At the r2SCAN level, TiSnO4 (Cmmm) shows a ρ of 5.67 g/cm3, a signed distance to the hull of all other phases (positive above) of 25 meV/atom and an E_coh of 5.76 eV/atom.
According to r2SCAN, WAlSi (P3212, No. 153) has a ρ of 9.34 g/cm3, a signed distance to the hull of all other phases (positive above) of 0 meV/atom, an E_coh of 5.66 eV/atom and a DOS(EF) of 0.49 per eV per atom.